Computed values

[MACE-MPA-0 (machine-learned potential)] InScB₂N₄ (I-42m): isotropic shear modulus μ (Hill approximation) = 61.89 GPa, VRH Young's modulus = 169.8 GPa, second-order elastic constant C11 = 301.9 GPa, second-order elastic constant C12 = 179.2 GPa, second-order elastic constant C13 = 161.6 GPa, second-order elastic constant C33 = 386.5 GPa
[GGA-PBEsol] intermetallic TiTaCo₄Pt₂ (Pmm2): isotropic shear modulus μ (Hill approximation) = 130.1 GPa, VRH Young's modulus = 332.2 GPa, Poisson's ratio (Hill) = 0.276, longitudinal acoustic velocity (polycrystalline average) = 5.492 km s⁻¹, aggregate shear-wave velocity VS = 3.053 km s⁻¹, ΘD (elastic) = 433.8 K
[SevenNet-0 (machine-learned potential)] zinc mercury selenide Zn₃HgSe₄ (Fmm2), Amm2 ordering: isotropic shear modulus μ (Hill approximation) = 17.51 GPa, VRH Young's modulus = 47.19 GPa, maximum zone-centre vibrational frequency of the computational cell = 201.2 cm⁻¹, ΔE vs. Pmm2 order = -0.761 meV per atom, Poisson's ratio (Hill) = 0.348, longitudinal acoustic velocity (polycrystalline average) = 3.584 km s⁻¹
[Stillinger-Weber (force field)] Cd₂Hg₂STe₃ (P3m1): isotropic shear modulus μ (Hill approximation) = 19.05 GPa, VRH Young's modulus = 50.39 GPa, second-order elastic constant C11 = 75.13 GPa, second-order elastic constant C12 = 36.60 GPa, second-order elastic constant C13 = 31.34 GPa, second-order elastic constant C33 = 77.01 GPa
[rev-vdW-DF2] zinc bismuth telluride ZnBi₂Te (R3m), in the unit cell of ZnSb₂Te: isotropic shear modulus μ (Hill approximation) = 12.79 GPa, VRH Young's modulus = 35.17 GPa, second-order elastic constant C11 = 68.38 GPa, second-order elastic constant C12 = 39.29 GPa, second-order elastic constant C13 = 33.75 GPa, second-order elastic constant C33 = 72.55 GPa
[MACE-MPA-0 (machine-learned potential)] lead calcium oxide Pb₃CaO₄ (Cmmm): isotropic shear modulus μ (Hill approximation) = 40.24 GPa, VRH Young's modulus = 105.6 GPa, Poisson's ratio (Hill) = 0.312, longitudinal acoustic velocity (polycrystalline average) = 4.128 km s⁻¹, aggregate shear-wave velocity VS = 2.158 km s⁻¹, ΘD (elastic) = 277.2 K
[EAM (force field)] intermetallic Ti₂AgAl₃ (P6₃/mmc) (remark: doubtful: it relaxed to a cell whose proportions differ from the given one's by over 8%): isotropic shear modulus μ (Hill approximation) = 18.99 GPa, VRH Young's modulus = 52.77 GPa, second-order elastic constant C11 = 110.1 GPa, second-order elastic constant C12 = 62.34 GPa, second-order elastic constant C13 = 64.59 GPa, second-order elastic constant C33 = 115.3 GPa
[MACE-MPA-0 (machine-learned potential)] Co2NiCu4 (P1): isotropic shear modulus μ (Hill approximation) = 66.42 GPa, VRH Young's modulus = 174.1 GPa, Poisson's ratio (Hill) = 0.311, longitudinal acoustic velocity (polycrystalline average) = 5.218 km s⁻¹, aggregate shear-wave velocity VS = 2.733 km s⁻¹, ΘD (elastic) = 403.3 K
[MACE-MPA-0 (machine-learned potential)] thorium thallium gold selenide ThTlAuSe₃ (Cmcm): isotropic shear modulus μ (Hill approximation) = 12.13 GPa, VRH Young's modulus = 31.63 GPa, Poisson's ratio (Hill) = 0.303, longitudinal acoustic velocity (polycrystalline average) = 2.271 km s⁻¹, aggregate shear-wave velocity VS = 1.207 km s⁻¹, ΘD (elastic) = 130.8 K
[GGA-PBEsol] magnesium tantalum sulfide MgTa₂S₄ (Imm2), 4 GPa: isotropic shear modulus μ (Hill approximation) = 37.44 GPa, VRH Young's modulus = 101.4 GPa, Poisson's ratio (Hill) = 0.354, longitudinal acoustic velocity (polycrystalline average) = 4.846 km s⁻¹, aggregate shear-wave velocity VS = 2.302 km s⁻¹, ΘD (elastic) = 298.3 K
[PET-OMAD-S (machine-learned potential)] intermetallic WMoRuIr₅ (Pmm2): isotropic shear modulus μ (Hill approximation) = 215.5 GPa, VRH Young's modulus = 533.4 GPa, Poisson's ratio (Hill) = 0.237, longitudinal acoustic velocity (polycrystalline average) = 5.648 km s⁻¹, aggregate shear-wave velocity VS = 3.314 km s⁻¹, ΘD (elastic) = 451.7 K
[PET-MAD-S 1.6 (machine-learned potential)] Ta4V3 (P6/mmm): isotropic shear modulus μ (Hill approximation) = 81.96 GPa, VRH Young's modulus = 211.0 GPa, second-order elastic constant C11 = 270.7 GPa, second-order elastic constant C12 = 137.2 GPa, second-order elastic constant C13 = 92.04 GPa, second-order elastic constant C33 = 302.9 GPa
[PET-OMat-S (machine-learned potential)] intermetallic Hf₄MnPd₃ (P4/mmm), in the unit cell of Ti₄MnPd₃: isotropic shear modulus μ (Hill approximation) = 66.83 GPa, VRH Young's modulus = 185.3 GPa, second-order elastic constant C11 = 333.2 GPa, second-order elastic constant C12 = 208.4 GPa, second-order elastic constant C13 = 253.1 GPa, second-order elastic constant C33 = 365.0 GPa
[MACE-MPA-0 (machine-learned potential)] intermetallic BaZn₂ (Imma): isotropic shear modulus μ (Hill approximation) = 10.50 GPa, VRH Young's modulus = 27.95 GPa, Poisson's ratio (Hill) = 0.331, longitudinal acoustic velocity (polycrystalline average) = 2.737 km s⁻¹, aggregate shear-wave velocity VS = 1.375 km s⁻¹, ΘD (elastic) = 153.6 K
[rVV10] C₆H₁₀BrNPbS₂ (P-1): isotropic shear modulus μ (Hill approximation) = 6.61 GPa, VRH Young's modulus = 17.17 GPa, Poisson's ratio (Hill) = 0.298
[PET-OMat-S (machine-learned potential)] intermetallic MoPt₅Cu₄ (P4/mmm): isotropic shear modulus μ (Hill approximation) = 71.01 GPa, VRH Young's modulus = 190.0 GPa, second-order elastic constant C11 = 321.2 GPa, second-order elastic constant C12 = 122.2 GPa, second-order elastic constant C13 = 166.0 GPa, second-order elastic constant C33 = 219.5 GPa